Simulation summary

Formula, Space group, Functional, Bulk elastic modulus [GPa]
Ir1 Pd2 Y3, "Cmmm, No. 65", r2SCAN, 108